Calculated properties

Ta4Ru (space group I4/m); PBEsol; electronic DOS in a window of about ±0.2 eV centered on the Fermi energy 0.629 states/eV per atom; Voigt–Reuss–Hill shear modulus 83.19 GPa; Young's modulus (Voigt–Reuss–Hill average) 223.3 GPa; elastic stiffness constant C11 331.9 GPa; elastic stiffness constant C12 171.5 GPa; elastic stiffness constant C13 192.9 GPa
Mn (space group P63/mmc), (10-10) face, film thickness 8.5 Å; PBEsol (remark: doubtful); electronic DOS in a window of about ±0.2 eV centered on the Fermi energy 1.175 states/eV per atom; spin polarization ratio near the Fermi energy 5.03 %; max. atomic spin moment m_s 2.250 μB
YNi4GaAl2 (space group R-3m), (11-20) face, film thickness 8.0 Å; r2SCAN; electronic DOS in a window of about ±0.2 eV centered on the Fermi energy 0.554 states/eV per atom
CoNi2Cu2Al5 (space group P4mm), (110) surface, 8.2 Å film; optPBE-vdW; electronic DOS in a window of about ±0.2 eV centered on the Fermi energy 0.434 states/eV per atom; max. atomic spin moment m_s 0.490 μB
CaNiAl, slab model of the (010) surface, about 8 Å thick, orientation given in the ordered crystal's axes, with palladium in place of the outermost nickel; HSE06; electronic DOS in a window of about ±0.2 eV centered on the Fermi energy 0.303 states/eV per atom
LaYGa2Al2 (space group P-3m1), (11-20) face, film thickness 8.6 Å; PBEsol; electronic DOS in a window of about ±0.2 eV centered on the Fermi energy 0.613 states/eV per atom
YZrN2 (space group P4/mmm), (110) surface, 4.7 Å film; r2SCAN; electronic DOS in a window of about ±0.2 eV centered on the Fermi energy 0.445 states/eV per atom
SrRuP (space group P4/nmm); PBEsol; electronic DOS in a window of about ±0.2 eV centered on the Fermi energy 0.601 states/eV per atom; Voigt–Reuss–Hill shear modulus 33.22 GPa; Young's modulus (Voigt–Reuss–Hill average) 79.72 GPa; elastic stiffness constant C11 150.4 GPa; elastic stiffness constant C12 48.57 GPa; elastic stiffness constant C13 17.10 GPa
CaLaS2, slab model of the (110) surface, thickness ≈ 12 Å, indexed as {100} in the underlying cubic cell, Mg substituted for the outermost Ca; WC; electronic DOS in a window of about ±0.2 eV centered on the Fermi energy 0.387 states/eV per atom
YAu2 (space group I4/mmm), (001) face, film thickness 13.4 Å; r²SCAN+SOC; electronic DOS in a window of about ±0.2 eV centered on the Fermi energy 0.549 states/eV per atom
SrPt2InSb (space group P21/m); PBEsol; electronic DOS in a window of about ±0.2 eV centered on the Fermi energy 0.514 states/eV per atom
Mn3Au4 (space group I4/mmm), (110) face, film thickness 11.7 Å; r2SCAN (remark: not the ground state); electronic DOS in a window of about ±0.2 eV centered on the Fermi energy 0.445 states/eV per atom; spin polarization ratio near the Fermi energy -25.09 %; max. atomic spin moment m_s 4.403 μB